- aluminum antimonide (AlSb), silicon substitutional on aluminum, charge state -1, Si relaxed off-center, resembling an interstitial–vacancy pair: PBEsol (partly with r²SCAN force constants) + T-matrix (remark: not checked against measurements; the defect's scattering is probably a little low; a charged defect's resonance can depend on the cell's size; from a small supercell, whose images affect the defect strongly) lowest frequency of resonant phonon scattering, identified from phase shifts, sharp or broad 1.2 THz
- 4H-silicon carbide (space group P6_3mc), scandium substitutional on carbon, Sc_C(h) in 4H, charge state +3, 2 unpaired e⁻, off-center relaxation into an interstitial–vacancy-pair-like geometry: PBEsol (partly with r²SCAN force constants) + T-matrix (remark: not checked against measurements; the defect's scattering is probably a little low; a charged defect's resonance can depend on the cell's size; leaves out scattering by the defect's spin or reorientation; from a small supercell, whose images affect the defect strongly) lowest frequency of resonant phonon scattering, identified from phase shifts, sharp or broad 4.2 THz
- zinc(II) oxide (ZnO), iron interstitial, charge state +2, 4 unpaired electrons: PBEsol (partly with r²SCAN force constants) + T-matrix (remark: not checked against measurements; the defect's scattering is probably a little low; a charged defect's resonance can depend on the cell's size; leaves out scattering by the defect's spin or reorientation; sensitive to a small gap between the defect's levels) lowest frequency of resonant phonon scattering, identified from phase shifts, sharp or broad 1.6 THz
- aluminum nitride (AlN), zirconium substitutional on aluminum, net charge +1 e: PBEsol (partly with r²SCAN force constants) + T-matrix (remark: not checked against measurements; the defect's scattering is probably a little low; a charged defect's resonance can depend on the cell's size) lowest frequency of resonant phonon scattering, identified from phase shifts, sharp or broad 3.9 THz
- β-silicon nitride, germanium substitutional on silicon, charge state -2, Ge relaxed off-center, resembling an interstitial–vacancy pair: HSE06 (partly with r²SCAN force constants) + T-matrix (remark: not checked against measurements; the defect's scattering is probably a little low; a charged defect's resonance can depend on the cell's size; this method makes the pure crystal's conductivity far too high) lowest frequency of resonant phonon scattering, identified from phase shifts, sharp or broad 4.1 THz
- corundum (aluminum oxide), rhenium substitutional on aluminum, charge state +1, 3 unpaired electrons: PBEsol (partly with r²SCAN force constants) + T-matrix (remark: not checked against measurements; the defect's scattering is probably a little low; a charged defect's resonance can depend on the cell's size; leaves out scattering by the defect's spin or reorientation) lowest frequency of resonant phonon scattering, identified from phase shifts, sharp or broad 4.1 THz
- bixbyite indium(III) oxide, cobalt substitutional on indium, In site with S6 symmetry, neutral charge state: r²SCAN + T-matrix (remark: not checked against measurements) lowest frequency of resonant phonon scattering, identified from phase shifts, sharp or broad 4.8 THz
- indium(III) phosphide (InP), strontium substitutional on indium, net charge -1 e: PBEsol (partly with r²SCAN force constants) + T-matrix (remark: not checked against measurements; the defect's scattering is probably a little low; a charged defect's resonance can depend on the cell's size) lowest frequency of resonant phonon scattering, identified from phase shifts, sharp or broad 1.1 THz
- tetragonal rutile stannic oxide, fluorine substitutional on oxygen, net charge +1 e: r²SCAN + T-matrix (remark: not checked against measurements; the defect's scattering is probably a little low; a charged defect's resonance can depend on the cell's size) lowest frequency of resonant phonon scattering, identified from phase shifts, sharp or broad 6.5 THz
- indium gallium zinc oxide (ZnInGaO4) (space group R3m), potassium substitutional on indium, ordered structure, -2 charge state: PBEsol (partly with r²SCAN force constants) + T-matrix (remark: not checked against measurements; the defect's scattering is probably a little low; a charged defect's resonance can depend on the cell's size; the real, disordered material conducts heat much less well) lowest frequency of resonant phonon scattering, identified from phase shifts, sharp or broad 2.1 THz
- gallium(III) arsenide (GaAs), iron interstitial, uncharged, 2 unpaired e⁻: r²SCAN + T-matrix (remark: not checked against measurements; leaves out scattering by the defect's spin or reorientation) lowest frequency of resonant phonon scattering, identified from phase shifts, sharp or broad 3.5 THz
- gallium(III) nitride (GaN), zinc interstitial, net charge +2 e: HSE06 (partly with r²SCAN force constants) + T-matrix (remark: not checked against measurements; the defect's scattering is probably a little low; a charged defect's resonance can depend on the cell's size) lowest frequency of resonant phonon scattering, identified from phase shifts, sharp or broad 3.2 THz
- diamond (carbon), substitutional silicon, zero net charge: PBEsol (partly with r²SCAN force constants) + T-matrix (remark: not checked against measurements) lowest frequency of resonant phonon scattering, identified from phase shifts, sharp or broad 14 THz
- aluminum arsenide (AlAs), hydrogen interstitial, net charge -1 e: PBEsol (partly with r²SCAN force constants) + T-matrix (remark: not checked against measurements; the defect's scattering is probably a little low; a charged defect's resonance can depend on the cell's size) lowest frequency of resonant phonon scattering, identified from phase shifts, sharp or broad 1.8 THz
- silicon (Si), substitutional vanadium, charge state -1, 2 unpaired electrons: r²SCAN + T-matrix (remark: not checked against measurements; leaves out scattering by the defect's spin or reorientation) lowest frequency of resonant phonon scattering, identified from phase shifts, sharp or broad 3.2 THz